DFT results

LAK on r2SCAN geometries run on non-crystalline InGaZnO₄, O atom (bonded to 2 In and 1 Ga; 2.71 Å from the defect) at an O vacancy (charge +2; the missing O was bonded to 2 In and 1 Zn; nearest metals In at 2.2 Å, Ga at 2.4 Å, Zn at 2.7 Å, Ga at 3.0 Å and In at 3.0 Å) (remark: such values missed their lab check; a learned potential made the glass) finished: quadrupole coupling C_Q of ¹⁷O = 4.15 MHz